Calculated properties

B2GP-PLYP-D3(BJ)//ωB97X-D3(BJ) gives the gas-phase dissociative ionization e⁻ + SbCl2(OSiMe3) → SbCl(OSiMe3) + Cl⁺ + 2 e⁻ (remark: not checked against measurements) a thermodynamic threshold (T = 0 K) of 16.38 eV.
HSE06 ΔSCF gives a Zn atom (bonded to 3 O at 1.95 to 2.15 Å and 1 C at 2.13 Å; bonded to the added C; 2.0 Å into the amorphous InGaZn4O7 from the interface) at C on O's site with added H (charge 0; spin moment 1 μB; 1.4 Å into the amorphous InGaZn4O7 from the interface) in a stack of amorphous Al2O3 on amorphous InGaZn4O7 (remark: atoms' shifts narrowly missed their lab check; one small model of the interface; the mean of any spin-split line; includes a wider rearrangement of the stack; atoms move off their sites) a Zn 2p binding energy shift relative to the average inside the defect-free amorphous InGaZn4O7 of 0.12 eV.
LC-ωPBE-D3(BJ)/SMD//B3LYP-D4 predicts that the aqueous cleavage of the Si-O bond of Si(OH)3-OPO(OH)2 (a cluster model of phosphosilicate glass) by F⁻ with NH4⁺ (3 additional explicit water molecules, 1 M preassociated etchant, associative pathway) (remark: this method missed its lab check) has a ΔG_RC relative to isolated reactants (T = 25 °C) of -29.3 kJ mol⁻¹, a relative Gibbs energy of TS1 (Si-F formation, 25 °C, separated reactants taken as zero) of 6.5 kJ mol⁻¹, a free energy of the adduct intermediate relative to the isolated reactants at 25 °C of -32.7 kJ mol⁻¹, a free energy of the second transition state (Si–O bond breaking) relative to the isolated reactants at 25 °C of -19.8 kJ mol⁻¹ and a product-complex free energy at 25 °C, referenced to the free reactants of -41.2 kJ mol⁻¹.
r²SCAN predicts that cleavage on the (010) plane of ZrO2 in P21/c (baddeleyite structure, axes a < b < c, β = 99°, cut between atomic planes 0.08 Å apart, with O outermost on both sides) (remark: not checked against measurements) has an unrelaxed work of separation (both surfaces combined) of 5.83 J/m², a theoretical cohesive strength for rigid-block separation of 42.5 GPa, a separation δ at maximum traction of 0.56 angstrom and an unrelaxed cleavage energy per broken bond of 1.23 eV.
HSE06 ΔSCF on r2SCAN+rVV10 geometries gives an N atom (in a molecule with no bond to the surface; bonded to 2 C; accepting an H bond from O) of intact adsorbed imidazole on silylated SiO2 (α-cristobalite, (101) face) with 2.4 –OSi(CH₃)₃ and 2.4 residual OH per nm² (surface coverage 0.61 nm⁻²) (remark: its lab check passed, but had no case like this; one of several forms of this termination) a BE(N 1s) relative to E_vac of the surface prior to adsorption (single-line experimental calibration) of 403.94 eV.
r²SCAN gives a Zn atom (bonded to 4 O; 2.36 Å from the defect) at an O vacancy holding two H (charge +2; as one H on metal and a hydroxyl; the missing O was bonded to 2 In and 2 Zn; nearest metals Zn at 1.9 Å, Zn at 1.9 Å, In at 2.6 Å, In at 2.9 Å and Zn at 3.3 Å) in amorphous InZnO_x (In/Zn = 1/5) (remark: such values missed their lab check; a learned potential made the glass; the sign means little, as η is near 1) a ⁶⁷Zn quadrupole coupling C_Q (eQV_zz/h) of 12.9 MHz and a η (EFG) of 0.94.
r2SCAN+rVV10 predicts that β-phase Si3N4(10-10) with 4.5 NH2 and 4.5 NH per nm² and 4.5 HF per nm² adsorbed on it (lateral cell area of 1.32 nm²) has a highest occupied state of the slab's upper half relative to the vacuum level of -4.75 eV and a LUMO energy of the top half of the slab with respect to the vacuum level of -0.54 eV.
r2SCAN+rVV10 gives a surface O atom (bonded to H and Ge, and to Al of the adsorbate; 0.1 Å below the adsorbate-free surface's top heavy atom) beside the adsorbed product of the step O-H* + AlMe2(OiPr) → O-AlMe(OiPr)* + CH4 on Ge(100)-(2×1) with every dimer capped by one OH and one H, the OH groups aligned on one side of the row (surface coverage 0.78 nm⁻²) (remark: the product may have lower forms) an O–H bond length of 0.96 angstrom, an O–Ge bond length of 1.91 angstrom and a surface–adsorbate O–Al bond length of 1.93 angstrom.
HSE06 on r2SCAN geometries predicts that a Zn atom (bonded to 4 O; 3.65 Å from the defect) at interstitial H (charge -1; as a hydroxyl; nearest metals Zn at 2.5 Å, Zn at 2.5 Å, In at 2.7 Å, In at 2.9 Å and Zn at 3.0 Å) in amorphous InZnO_x (In/Zn = 1/2) (remark: such values missed their lab check; a learned potential made the glass; it may ionize in a larger cell; metals trap two of the electrons, and in HSE06 such forms are almost never as stable as charge +1; includes a lasting rearrangement of the glass) has a ⁶⁷Zn quadrupole coupling C_Q (eQV_zz/h) of 11.0 MHz.
HSE06 gives an Au_Si-Sb_Si pair in c-elemental silicon (most stable geometry for each charge state) (remark: the spin is unsure) a lowest eigenvalue of the elastic dipole tensor in charge state 0 (positive for lattice expansion) of -1.2 eV, a middle principal value of the elastic dipole tensor P_ij at q = 0 (positive = expands the crystal) of 13.0 eV and a largest principal value of the elastic dipole tensor in charge state 0 (positive for lattice expansion) of 14.1 eV.
r²SCAN predicts that beryllium diffusing by the vacancy mechanism in Ti2AlC (titanium aluminum carbide) in P6_3/mmc, no. 194 (occupying the Al lattice site, associated with a missing Al atom) has a Be magnetic moment at the saddle point of 0 Bohr magnetons, a saddle-point relaxation volume of -1.3 Å3, a d_min(Be-Ti) at the TS of 2.78 angstrom and a d_min(Be-Al) at the TS of 2.82 angstrom.
r2SCAN+rVV10 gives a (001)-oriented polar orthorhombic Hf0.5Zr0.5O2 film (space group Pca2_1) between two short-circuited RuAl(110) electrodes (8 cation planes thick, ordered alloy, CsCl-type RuAl strained to fit the film, abrupt single-domain model, polarization counted from cubic fluorite, with 1/2 O removed for each outermost cation at its top interface, polarized toward the top interface, at the interface that the polarization points away from) (remark: not checked against measurements) a Zr(film)–Al(electrode) contacts per unit interface area of 2.5 per nm², a minimum distance between Zr in the film and Al in the electrode of 2.96 angstrom, an interatomic distance averaged over Zr(film)···Al(electrode) contacts of 2.98 angstrom, a Hf(film)–Al(electrode) contacts per unit interface area of 5.0 per nm², a minimum distance between Hf in the film and Al in the electrode of 3.08 angstrom and an interatomic distance averaged over Hf(film)···Al(electrode) contacts of 3.23 angstrom.
optB88-vdW//rev-vdW-DF2 predicts that the reaction Ir(MeCp)(cod)* → Ir(cyclo[C(CH2)CHCHCHCH])(cod)* + H* on Ir(111) precovered with 3.7 NH per nm² (1.61 nm² cell, cod: 1,5-cyclooctadiene) (remark: the same calculation in rev-vdW-DF2 missed its lab check on clean surfaces' barriers; the layer has a lower arrangement that the search missed; the search may have missed a lower arrangement of the layer) has a transition-state energy relative to the adsorbed reactant of 1.30 eV.
ωB97M-V/SMD//B3LYP-D4 predicts that the intermediate in the aqueous cleavage of the Si-H bond of SiH2(OH)-H by HF2⁻ (3 further explicit waters, etchant at 1 mol/L, associative path; at this point: adduct) has a Wiberg index of the scissile Si–H bond to the leaving group of 0.90, an IAO charge on the central Si atom of 1.06 e, a leaving-hydrogen IAO charge of -0.22 e and a Wiberg bond index of the newly formed Si–F bond of 0.43.
r2SCAN ΔSCF on r2SCAN+rVV10 geometries gives a surface W atom (bonded to 10 W, and to N of the adsorbate; 0.2 Å above the adsorbate-free surface's top heavy atom; one of 3 alike) beside intact adsorbed Zr(NMe2)4 on pristine W(110) (surface coverage 0.88 nm⁻²) (remark: its lab check passed, but had no case like this; at best metastable, as a reacted form is lower) a W 4f7/2 core-level binding energy (CLBE, Fermi-level reference, aligned to one measured peak) of 31.27 eV, a XPS chemical shift of W 4f7/2 from the substrate component of -0.12 eV, an initial-state component of the W 4f7/2 binding energy shift with respect to the substrate line of 0.01 eV and a final-state contribution to the W 4f7/2 core-level shift relative to the substrate peak of -0.13 eV.
r2SCAN on HSE06 geometries gives the Mn_Al defect in wurtzite aluminium nitride (charge +1, spin 3/2, about Cs symmetry, nucleus: Mn with 4 N at 1.87 to 1.90 Å, part of the defect and with the most spin) a Voronoi spin population of the atom of 2.844 electrons.